First-principles data

Calculations on an O vacancy with added 2 H near the interface of SiO2 on Si(001) (model 2) (1.4 Å into the amorphous SiO2 from interface 1) with TASK (remark: one site in one model; shallow levels aren't counted) yield a stable defect charge state q from VBM to CBM of Si of 0.00 e.
Calculations on interstitial O near the interface of HfO2 on Si(001) (0.9 Å into the Si from interface 2, the lower (001) face of Si against HfO2, bonded to 2 Si at charge 0, bonded to 2 Si at charge -2) with TASK (remark: one site in one model; shallow levels aren't counted) yield a stable defect charge state q from VBM to CBM of Si of 0.00 e.
With HISS, we obtain for a Si dangling bond (backed by two Si and one O) with added OH near the interface of HfSiO4 on Si(001) (0.7 Å into the Si from interface 1, the upper (001) face of Si against HfSiO4) (remark: one site in one model; shallow levels aren't counted; a lower structure may be missing) a stable defect charge state q from VBM to CBM of Si of 0.00 e.
Calculations on interstitial O near the interface of Si4O5N2 on Si(001) (0.1 Å into the amorphous Si4O5N2 from interface 1, bonded to 2 Si at charge 0, bonded to 2 Si at charge -2) with HSE06 hybrid DFT (remark: one site in one model; shallow levels aren't counted) yield a stable defect charge state q from VBM to CBM of Si of 0.00 e.
With HSE06 hybrid DFT, we obtain for an H-containing Si vacancy near the interface of Si3N4 on (001) Si (1.2 Å into the Si from interface 1) (remark: one site in one model; shallow levels aren't counted; includes a wider rearrangement of the stack) a stable defect charge state q from VBM to CBM of Si of -1 e.
With TASK, we obtain for an O vacancy with added 2 H near the interface of Hf0.5Zr0.5O2/SiO2 on Si(001) (0.1 Å into the amorphous SiO2 from interface 2, the first interface of SiO2 with Hf0.5Zr0.5O2) (remark: one site in one model; shallow levels aren't counted) a stable defect charge state q from VBM to CBM of Si of 0.00 e.
Calculations on an N dangling bond (backed by two Si) with O in place of the N near the interface of Si2N2O on Si(001) (0.4 Å into the amorphous Si2N2O from interface 1) with TASK (remark: one site in one model; shallow levels aren't counted) yield a stable defect charge state q from VBM to CBM of Si of 0.00 e.